Simulation summary

Cu₃TiHf (space group P2₁/m), 2/2 SL
functional: vdW-DF2
density of states within about 0.4 eV of the Fermi level: 0.526 states/eV per atom
spin polarisation near the Fermi level: 0.78 %
largest spin moment on one atom: 0.281 μB

Zn₂Ti₄ON (space group Amm2), 1/1 SL
functional: PBEsol
density of states within about 0.4 eV of the Fermi level: 0.587 states/eV per atom

MoAs₂ (molybdenum diarsenide) (space group Cmc2₁)
functional: r2SCAN
density of states within about 0.4 eV of the Fermi level: 0.230 states/eV per atom

ordered YSi₀.₅Ge₀.₅ (space group C2/m), 4/4 SL
functional: PBEsol
density of states within about 0.4 eV of the Fermi level: 0.516 states/eV per atom

RhIrFe₂Ti₄ (space group P4/mmm), 1/1 SL
functional: WC
density of states within about 0.4 eV of the Fermi level: 0.819 states/eV per atom
spin polarisation near the Fermi level: 31.83 %
largest spin moment on one atom: 1.095 μB
magnetocrystalline anisotropy (positive for an easy axis): -0.001 meV/atom
magnetocrystalline anisotropy per volume (positive for an easy axis): -0.008 MJ/m³
orbital moment of the most magnetic element: 0.011 μB

Pt₂NiCoRu₂V₂ (space group Pmmm), 1/1 SL
functional: TM
density of states within about 0.4 eV of the Fermi level: 0.892 states/eV per atom

IrAlTa₃Zr₃ (space group R3), 1/1 SL
functional: BEEF-vdW
density of states within about 0.4 eV of the Fermi level: 0.770 states/eV per atom

NiMnSeS (space group Pmm2), 1/1 SL
functional: HSE06
density of states within about 0.4 eV of the Fermi level: 0.328 states/eV per atom

TiNbCo2Cu2 (space group P-3m1)
functional: rev-vdW-DF2
density of states within about 0.4 eV of the Fermi level: 0.974 states/eV per atom

ordered NbAl₀.₅Ga₀.₅ (space group P2/c), 2/2 SL
functional: GAM
density of states within about 0.4 eV of the Fermi level: 0.366 states/eV per atom

PtCaSi (space group P4/nmm)
functional: PBEsol
density of states within about 0.4 eV of the Fermi level: 0.610 states/eV per atom

SrGeN (space group P4/nmm)
functional: PBEsol
density of states within about 0.4 eV of the Fermi level: 0.191 states/eV per atom
shear modulus (Hill average): 34.91 GPa
Young's modulus (Hill average): 90.21 GPa
elastic constant C11: 99.62 GPa
elastic constant C12: 59.07 GPa
elastic constant C13: 28.08 GPa